Calculated properties

At the r²SCAN shifted to the HSE06 gap level, monoclinic Ho(IO₃)₃ (P2₁/c) shows a refractive index n_b at 589 nm of 2.00, an index of refraction at 589 nm for light polarized 8° from the c-axis of 2.04 and a n(589 nm) nearly ⊥ bc of 2.11.
According to r²SCAN+rVV10 shifted to the HSE06 gap, monoclinic C₄H₃KN₂O₂S (P2/c) has a refractive index n_b at 589 nm of 1.71, a real part of the refractive index at 589 nm with the electric field 36° off the a axis of 1.96 and an index of refraction at 589 nm for light polarized 29° from the c-axis of 2.06.
According to r²SCAN shifted to the HSE06 gap, K3CaMg2H9 (P-3m1) has a n(E ⊥ c) at 589 nm of 1.78 and a c-axis refractive index at 589 nm of 1.77.
According to r²SCAN+rVV10 shifted to the HSE06 gap, monoclinic PbTcO₄Br (C2/m) has a refractive index n_b at 589 nm of 2.16, an index of refraction at 589 nm for light polarized 40° from the c-axis of 2.37 and a real part of the refractive index at 589 nm with the electric field 26° off the a axis of 2.38.
At the r²SCAN+rVV10 shifted to the HSE06 gap level, triclinic C₁₄H₁₂N₂O₄Pb (P1̄) shows a real part of the refractive index at 589 nm with the electric field 7° off the a axis of 1.63, an index of refraction at 589 nm for light polarized 28° from the c-axis of 2.06 and a n(589 nm) at 18° from the b axis of 2.08.
According to r²SCAN+rVV10 shifted to the HSE06 gap, monoclinic KBeVTe₃ (P2₁/m) has a real part of the refractive index at 589 nm with the electric field 39° off the a axis of 2.99, a refractive index n_b at 589 nm of 3.17 and an index of refraction at 589 nm for light polarized 17° from the c-axis of 3.18.
According to r²SCAN+rVV10 shifted to the HSE06 gap, monoclinic Cs₃TmBi₂Se₆ (C2/m) has a refractive index along c* at a wavelength of 589 nm of 2.79, a refractive index n_b at 589 nm of 3.15 and a n (E ∥ a, λ = 589 nm) of 3.15.
According to r²SCAN shifted to the HSE06 gap, CaMn2PN (Cmcm) has a n (E ∥ a, λ = 589 nm) of 4.83, a refractive index n_b at 589 nm of 4.61 and a c-axis refractive index at 589 nm of 4.38.
According to r²SCAN shifted to the HSE06 gap, monoclinic Ag₂TeSeS₂ (Cc) has an index of refraction at 589 nm for light polarized 14° from the c-axis of 3.48, a real part of the refractive index at 589 nm with the electric field 10° off the a axis of 3.65 and a refractive index n_b at 589 nm of 3.71.
At the r²SCAN shifted to the HSE06 gap level, K2OsF6 (P-3m1) shows a n(E ⊥ c) at 589 nm of 1.60 and a c-axis refractive index at 589 nm of 1.55.
At the r²SCAN+rVV10 shifted to the HSE06 gap level, C3H5F5O2S (P21/c) shows a real part of the refractive index at 589 nm with the electric field 56° off the a axis of 1.48, a refractive index n_b at 589 nm of 1.55 and an index of refraction at 589 nm for light polarized 32° from the c-axis of 1.56.
At the r²SCAN+U shifted to the HSE06 gap level, triclinic CoP₄O₁₂ (P1̄) shows an index of refraction at 589 nm for light polarized 55° from the c-axis of 1.72, a real part of the refractive index at 589 nm with the electric field 3° off the a axis of 1.75 and an index of refraction at 589 nm for light polarized 35° from the c-axis of 2.21.